When a Si dangling bond (backed by three C) near the interface of SiO2 on 4H-SiC(1-100) (0.4 Å into the 4H-SiC from interface 2) is calculated with TASK (remark: one site in one model; a nearby site is lower; a lower state of another sort isn't counted; the same calculation in HSE06 failed its lab check), the (+1/0) charge transition level above the VBM of 4H-SiC is 2.33 eV and the (0/-1) charge transition level above the VBM of 4H-SiC is 2.73 eV.